First-principles data

1. TlInSeCl₆ (I4̄, tetragonal), uniaxially strained by -1.6% along [001]: DFT-PBEsol strain energy E_s 0.381 meV per atom, uniaxial stress (tension positive) -0.297 GPa
2. Ta₂MoPd (P4/mmm, tetragonal): hybrid DFT (HSE06) bulk modulus B_0 227 GPa